crystal & space group & theory & real dielectric function ε1(633 nm) & absorptive part ε2 of the complex permittivity for 633 nm light \\
\hline
Ta2Cr3Si & P6_3/mmc & DFT-r2SCAN & 3.2 & 33 \\